Calculated properties

* Tl2ZrSeS2 in P21/m: HSE06+D3 calculated band gap Eg 1.1 eV
* Ti2WRh9 in R3m: r2SCAN calculated band gap Eg 0.0 eV
* Au8Sc7TiS16 in R-3m: r2SCANh calculated band gap Eg 1.8 eV
* Sr3Nb2O8 in R-3m: r2SCAN calculated band gap Eg 5.0 eV